Calculations on a (100) slab of Hf2ScZn9 (about 8 Å thick (on the ordered crystal's own axes), with Hg for the outermost Zn) with PBEsol yield a density of states N(E) averaged over approximately EF ± 0.2 eV of 0.726 states/eV per atom.
With BLYP, we obtain for CrIr3 (111) in Pm-3m (6.5 Å film) a density of states N(E) averaged over approximately EF ± 0.2 eV of 1.110 states/eV per atom and a max. atomic spin moment ms of 2.228 μ_B.
Calculations on RhNiP in P4/nmm with r2SCAN+rVV10 yield a density of states N(E) averaged over approximately EF ± 0.2 eV of 0.121 states/eV per atom.
With PBEsol, we obtain for a (11-20) slab of BaCu2Si2Sr (about 8 Å thick) a density of states N(E) averaged over approximately EF ± 0.2 eV of 0.854 states/eV per atom.
With r2SCAN+SOC, we obtain for Sn2YZn (100) in P4/nmm (6.5 Å film) a density of states N(E) averaged over approximately EF ± 0.2 eV of 0.628 states/eV per atom.
Calculations on InIrNb (10-10) in P-62m (20.0 Å film) with PBEsol yield a density of states N(E) averaged over approximately EF ± 0.2 eV of 0.547 states/eV per atom.
Calculations on the (100) surface of NbW3Mo6 in P21/m (14.9 Å film) with r2SCAN yield a density of states N(E) averaged over approximately EF ± 0.2 eV of 0.673 states/eV per atom.
Calculations on CaCo4LaP4 (101) in P4/mmm (14.2 Å film) with rMS-RPBEl yield a density of states N(E) averaged over approximately EF ± 0.2 eV of 0.498 states/eV per atom, a spin polarization near the Fermi level of 18.06 % and a max. atomic spin moment ms of 0.742 μ_B.